Computed values

r²SCAN shifted to the HSE06 gap gives K2Pu3O8(SeO3)2 (P-1) a theoretical onset above band gap of 0.11 eV, an onset of direct absorption at 10 per μm of 2.93 eV, a direct absorption at 589 nm of 0.00 per μm and an efficiency of an ideal solar cell 0.5 μm thick by direct absorption of 6.8 %.
r²SCAN shifted to the HSE06 gap gives Cu2HfTe2Se (C2/m) a theoretical onset above band gap of 0.34 eV, an onset of direct absorption at 10 per μm of 1.69 eV, a direct absorption at 589 nm of 22 per μm and an efficiency of an ideal solar cell 0.5 μm thick by direct absorption of 13.6 %.
r²SCAN+U shifted to the HSE06 gap gives Ra2LaCu2CoO7 (Pmmm) a theoretical onset above band gap of 0.56 eV, an onset of direct absorption at 10 per μm of 2.36 eV, a direct absorption at 589 nm of 0.25 per μm and an efficiency of an ideal solar cell 0.5 μm thick by direct absorption of 14.8 %.
r²SCAN shifted to the HSE06 gap gives Sr2CuReO6 (C2/m) a theoretical onset above band gap of 0.00 eV, an onset of direct absorption at 10 per μm of 1.22 eV, a direct absorption at 589 nm of 11 per μm and an efficiency of an ideal solar cell 0.5 μm thick by direct absorption of 31.4 %.
r²SCAN+rVV10 shifted to the HSE06 gap gives Tl3Sc3USe8 (R-3m) a theoretical onset above band gap of 0.27 eV, an onset of direct absorption at 10 per μm of 3.07 eV, a direct absorption at 589 nm of 2.9 per μm and an efficiency of an ideal solar cell 0.5 μm thick by direct absorption of 19.4 %.
r²SCAN shifted to the HSE06 gap gives Ca3Th2PuN6 (C2/m) a theoretical onset above band gap of 0.03 eV, an onset of direct absorption at 10 per μm of 2.39 eV, a direct absorption at 589 nm of 5.3 per μm and an efficiency of an ideal solar cell 0.5 μm thick by direct absorption of 23.2 %.
r²SCAN+U shifted to the HSE06 gap gives Pb2CeMnO6 (C2/m) a theoretical onset above band gap of 0.22 eV, an onset of direct absorption at 10 per μm of 3.16 eV, a direct absorption at 589 nm of 0.00 per μm and an efficiency of an ideal solar cell 0.5 μm thick by direct absorption of 7.2 %.
r²SCAN shifted to the HSE06 gap gives MgPtTeO6 (P42nm) a theoretical onset above band gap of 1.13 eV, an onset of direct absorption at 10 per μm of 3.98 eV, a direct absorption at 589 nm of 0.00 per μm and an efficiency of an ideal solar cell 0.5 μm thick by direct absorption of 1.7 %.